Calculated properties

Within r2SCAN meta-GGA, Hf6CuIn2 (P-62m) is found to have a states at the Fermi level per eV per atom of its element (Hf 5d) of 0.88, a states at the Fermi level per eV per atom of its element (Cu 3d) of 0.14, a states at the Fermi level per eV per atom of its element (In 5s) of 0.015 and a states at the Fermi level per eV per atom of its element (In 5p) of 0.18. Mo3Al8 intermetallic (C2/m, No. 12) was studied in r2SCAN meta-GGA, where its states at the Fermi level per eV per atom of its element (Mo 4d) equals 0.068 and its states at the Fermi level per eV per atom of its element (Al 3p) equals 0.017. Au2BiTe (R-3m) was studied in r²SCAN+rVV10, where its states at the Fermi level per eV per atom of its element (Au 5d) equals 0.14, its states at the Fermi level per eV per atom of its element (Bi 6s) equals 0.031, its states at the Fermi level per eV per atom of its element (Bi 6p) equals 0.61, its states at the Fermi level per eV per atom of its element (Te 5s) equals 0.021 and its states at the Fermi level per eV per atom of its element (Te 5p) equals 0.73. Within r2SCAN meta-GGA, LaSc2Cu9 intermetallic (P6_3/mmc, No. 194) is found to have a states at the Fermi level per eV per atom of its element (La 5d) of 1.29, a states at the Fermi level per eV per atom of its element (La 4f) of 0.11, a states at the Fermi level per eV per atom of its element (Sc 3d) of 1.17 and a states at the Fermi level per eV per atom of its element (Cu 3d) of 0.19.